Within r²SCAN, InAlP2 (P-4m2) with Sn on 12.5% of the In sites (1.4×10²¹ cm⁻³) (ordered alloy, periodic array of neutral dopants, at the undoped r2SCAN lattice, no spin-orbit coupling) (remark: the same calculation in HSE06 missed its lab check; the sampled k-points may miss some valleys) is found to have an optical mass m_opt with the donors replaced by host atoms and jellium at the same free-electron count of 0.445 m_e and a bare plasma frequency ωp of the dopant-free host with equally many electrons in jellium of 2.05 eV.
GaP (F-43m) at 6.25% Si occupancy of the Ga site (1.5×10²¹ Si atoms per cm³) (neutral dopants arranged periodically, fixed undoped r2SCAN cell, without spin-orbit interaction) was studied in HSE06 on r2SCAN geometries (remark: this method missed its lab check), where its rigid-band conductivity effective mass of the pure host at the same free-electron density equals 0.411 m_e and its unscreened ħω_p (undoped host, rigid bands, same electron concentration) equals 2.28 eV.
Within LAK on r2SCAN geometries, AlP (F-43m) at 6.25% Be occupancy of the Al site (1.5×10²¹ Be atoms per cm³) (neutral dopants arranged periodically, fixed undoped r2SCAN cell, without spin-orbit interaction) (remark: the same calculation in HSE06 missed its lab check) is found to have an optical effective mass of the undoped host at the same hole concentration in the rigid-band approximation of 0.692 m_e and an unscreened Drude plasma frequency of the pure host with equivalent rigid-band hole doping of 1.74 eV.